Computed values

| Compound | Symmetry | Method | Room-temperature resistivity [micro-ohm cm] |
|---|---|---|---|
| Ti3NbC2N2 | Cmmm, No. 65 | DFT (PBEsol) | 18.8 |
| Zr4InGeN2 | P-6m2, No. 187 | DFT (PBEsol) | 32.8 |